YbMnCoGe₂ (#119)
functional: DFT (r2SCAN)
volume: 16.7 Å³/atom

NiRh (#12)
functional: DFT (r2SCAN)
volume: 12.4 Å³/atom